At the PET-MAD-S 1.6 (machine-learned potential) level, thiospinel NiCo2S4 (-2% biaxial strain in the (001) plane) shows an energy relative to the unstrained cell of 8.437 meV/atom and a mean in-plane stress, positive in tension of -4.898 GPa.
According to GFN1-xTB (tight binding), Cd1 Pb5 Se3 Te3 [P3m1, no. 156] (-4.5% biaxial strain in the (11-20) plane) has an energy relative to the unstrained cell of 47.02 meV/atom and a mean in-plane stress, positive in tension of -6.471 GPa.
At the PBEsol level, Mg4WTe3O16 [C2] (-1% biaxial strain in the (001) plane) shows an energy relative to the unstrained cell of 2.073 meV/atom and a mean in-plane stress, positive in tension of -2.700 GPa.
According to r2SCAN+rVV10, ZrTeSe4 [C2/m] (+3% biaxial strain in the (100) plane) has an energy relative to the unstrained cell of 16.89 meV/atom and a mean in-plane stress, positive in tension of 3.226 GPa.
At the MACE-MPA-0 (machine-learned potential) level, Al2 Au6 Cu1 [C2/m, no. 12] (+3.6% biaxial strain in the (001) plane) shows an energy relative to the unstrained cell of 11.85 meV/atom and a mean in-plane stress, positive in tension of 3.090 GPa.
At the PBEsol level, Li2 Nb6 O30 Ti7 [P3, no. 143] (-1.5% uniaxial strain along [1-100]) shows an energy relative to the unstrained cell of 1.236 meV/atom and a uniaxial stress, positive in tension of -2.288 GPa.
At the PET-OMAD-S (machine-learned potential) level, Ca1 O8 Sr1 Y4 [Amm2, no. 38] (+2.4% biaxial strain in the (001) plane) shows an energy relative to the unstrained cell of 10.84 meV/atom and a mean in-plane stress, positive in tension of 4.964 GPa.
At the MEAM (force field) level, Cu3 Pt1 [P4/nmm, no. 129] (+1.2% biaxial strain in the (001) plane) shows an energy relative to the unstrained cell of 1.959 meV/atom and a mean in-plane stress, positive in tension of 2.024 GPa.